amorphous InGaZnO4 of low density (5.53 g/cm³), In atom (with a share of the trapped electrons; neighbours O at 2.13, 2.23 and 2.30 Å; nearest metal Zn at 2.82 Å; 4.48 Å from the defect) at interstitial H (charge -1; as a hydroxyl; nearest metals Zn at 2.3 Å, Zn at 2.4 Å, Ga at 3.0 Å, In at 3.0 Å and Zn at 3.0 Å) by HSE06 ΔSCF on r²SCAN geometries (remark: not checked against measurements; a learned potential made the glass; metals trap two of the electrons, and in HSE06 such forms are almost never as stable as charge +1; includes a lasting rearrangement of the glass; without the cell's charged background, about 0.2 eV higher per unit of positive charge) → In 3d core-level binding energy shift relative to the In average in the defect-free film -0.52 eV